Simulation summary

| compound | space group | functional | lowest Γ-point phonon frequency excluding acoustic modes (imaginary reported as negative) [cm-1] |
|---|---|---|---|
| barium magnesium arsenide Ba₂MgAs₂ | Cmc2₁, no. 36 | MACE-MPA-0 (machine-learned potential) | 53.13 |
| cobalt zinc silicide Co₂ZnSi | P4/mmm, no. 123 | DFT-PBEsol | 175.4 |
| iron cobalt germanide Fe₂Co₅Ge | Pbam, no. 55 | DFT-PBEsol | 66.46 |
| hafnium tungsten nitride HfWN | P3m1, no. 156 | DFT-PBEsol | 113.9 |
| MgZn2WN4 | I-42m | PET-OMat-S (machine-learned potential) | 148.8 |
| Au-Ag-In compound Au₆Ag₂In | C2/m, no. 12 | PET-OMAD-S (machine-learned potential) | 46.17 |
| CaYCu2Ga4 | Amm2 | SevenNet-0 (machine-learned potential) | 69.93 |
| Nb-V-W compound NbV₄W₅ | P4/mmm, no. 123 | DFT-PBEsol | 44.59 |
| hafnium niobium nitride HfNbN₂ | Pbcm, no. 57 | MACE-MPA-0 (machine-learned potential) | 118.7 |
| iron cobalt hafnium silicide FeCoHfSi₂ | I-4m2, no. 119 | PET-OMat-S (machine-learned potential) | 127.8 |
| NiPS | P2₁/c, no. 14 | MACE-MPA-0 (machine-learned potential) | 109.1 |
| K₃F₂Br | Immm, no. 71 | PET-MAD-S 1.6 (machine-learned potential) | 52.50 |
| Ga₂Cs₂As₂O | C2/m, no. 12 | MACE-MPA-0 (machine-learned potential) | 55.92 |
| Au-Ag compound Au₃Ag₂ | P4/m, no. 83 | DFT-PBEsol | 70.49 |
| Nb-W-Mo compound Nb₃WMo₂ | Cm, no. 8 | PET-OMat-S (machine-learned potential) | 129.0 |
| yttrium nickel phosphide Y₂NiP | Amm2, no. 38 | SevenNet-0 (machine-learned potential) | 109.8 |
| Mg-Sc-Cu-Ga compound MgScCu₂Ga₂ | P-3m1, no. 164 | DFT-PBEsol | 83.31 |
| Ag-Cu compound Ag₃Cu₇ | P4mm, no. 99 | MEAM (force field) | 48.22 |
| Mn-Co compound Mn₃Co | Fm-3m, no. 225 | PET-OMat-S (machine-learned potential) | 184.7 |
| MgPbBr4 | P2/m | rVV10 | 45.30 |
| Al₅As₃Sb₂ | Imm2, no. 44 | DFT-PBEsol | 54.97 |
| In₃SbS₆ | P2₁/m, no. 11 | MACE-MPA-0 (machine-learned potential) | 15.66 |
| Ta-Mn-Fe compound Ta₂MnFe | Fm-3m, no. 225 | DFT-PBEsol | 170.1 |
| scandium cobalt tin germanide ScCo₄Sn₂Ge₄ | I-42m, no. 121 | DFT-PBEsol | 66.25 |
| Ru-Ir compound Ru₅Ir₄ | I4/mmm, no. 139 | PET-MAD-S 1.6 (machine-learned potential) | 105.2 |
| HgCd₄S₃Te₂ | Cm, no. 8 | PET-OMat-S (machine-learned potential) | 23.05 |
| Ba-La compound Ba₈La | I4/mmm, no. 139 | MACE-MPA-0 (machine-learned potential) | 34.51 |
| lanthanum thallium iodide LaTlI | P-3m1, no. 164 | DFT (LDA) | 53.36 |
| Ta2Mo3 | R-3m | DFT-PBEsol | 154.8 |
| scandium titanium boride Sc₂TiB₆ | P6/mmm, no. 191 | DFT-PBEsol | 301.6 |
| BaGeAs₂ | I-42d, no. 122 | DFT-PBEsol | 55.67 |
| YPd4Sb2 | P42/mnm | DFT-PBEsol | 45.69 |